With PBEsol, we obtain for the (010) facet of ordered Pt$_3$Ge$_{1.5}$Si$_{0.5}$ (Amm2, orthorhombic) (7.0 Å film) a γ$_{surf}$ of 1.33 J m⁻².

Calculations on the (10$\bar{1}$1) facet of LaV$_6$Sn$_6$ (P6/mmm, hexagonal) (4.2 Å film) with BLYP (remark: doubtful: it includes the strain energy of another functional's geometry) yield a γ$_{surf}$ of 0.72 J m⁻².

With LDA, we obtain for the (110) facet of CrN (I4/m, tetragonal) (15.9 Å film) (remark: doubtful: it includes the strain energy of another functional's geometry) a γ$_{surf}$ of 1.65 J m⁻².

With HSE12s, we obtain for the (100) facet of Mg$_3$Rh$_2$Zn$_4$ (C2/m, monoclinic) (16.6 Å film) (remark: doubtful: it includes the strain energy of another functional's geometry) a γ$_{surf}$ of 1.42 J m⁻².

Calculations on the (100) facet of BaNi$_2$Si (Pmmn, orthorhombic) (8.0 Å film) with r2SCAN yield a γ$_{surf}$ of 1.14 J m⁻².

With r2SCAN+rVV10, we obtain for the (11$\bar{2}$0) facet of TiV$_2$NiSi$_2$ (R$\bar{3}$m, rhombohedral) (7.4 Å film) (remark: doubtful: it includes the strain energy of another functional's geometry) a γ$_{surf}$ of 1.79 J m⁻².

Calculations on the (11$\bar{2}$0) facet of InSbSe$_2$ (R$\bar{3}$m, rhombohedral) (14.6 Å film) with LDA (remark: doubtful: it includes the strain energy of another functional's geometry) yield a γ$_{surf}$ of 0.51 J m⁻².

Calculations on the (010) facet of Hf$_3$P (Cmcm, orthorhombic) (15.4 Å film) with PBEsol yield a γ$_{surf}$ of 2.07 J m⁻².

With PET-OMAD-S (machine-learned potential), we obtain for the (110) facet of ScTe (P4/nmm, tetragonal) (5.6 Å film) (remark: doubtful) a γ$_{surf}$ of 0.33 J m⁻².

Calculations on the (101) facet of Hf$_4$FeSi (P4/mcc, tetragonal) (8.2 Å film) with LDA (remark: doubtful: it includes the strain energy of another functional's geometry) yield a γ$_{surf}$ of 2.40 J m⁻².

Calculations on the (110) facet of B2 LuCd (10.2 Å film) with PBEsol yield a γ$_{surf}$ of 1.20 J m⁻².

With HSE06, we obtain for the (010) facet of BaZnGa (Pnma, orthorhombic) (7.3 Å film) (remark: doubtful: it includes the strain energy of another functional's geometry) a γ$_{surf}$ of 0.59 J m⁻².

With r2SCAN, we obtain for the (110) facet of SrPtO$_3$ (Cmcm, orthorhombic) (12.2 Å film) a γ$_{surf}$ of 1.58 J m⁻².

With r2SCAN+SOC, we obtain for the (100) facet of MgTl$_2$SiTe$_4$ (I$\bar{4}$2m, tetragonal) (4.2 Å film) (remark: doubtful: it includes the strain energy of another functional's geometry) a γ$_{surf}$ of 0.21 J m⁻².

With PET-OMat-S (machine-learned potential), we obtain for the (100) facet of In$_3$Ga$_2$Te$_3$Se$_2$ (I4/mmm, tetragonal) (4.2 Å film) a γ$_{surf}$ of 0.07 J m⁻².

Calculations on the (100) surface of TiNiGeSi (Pmn21) (7.7 Å film) with LDA (remark: doubtful: it includes the strain energy of another functional's geometry) yield a γ$_{surf}$ of 1.56 J m⁻².